tetragonal (P42/nmc) ZrO2 with Ti on 12.5% of the cation sites, clamped to the polar phase's (111) plane at -2% biaxial strain, in its own lowest orientation, one quasi-random Zr28Ti4O64 cell
functional: LDA
remark: not checked against measurements; the tetragonal cell is distorted, and is tetragonal only on average
pseudocubic lattice parameter, shortest axis: 5.002 Å
length of the middle pseudocubic axis: 5.011 Å
maximum pseudocubic lattice parameter: 5.130 Å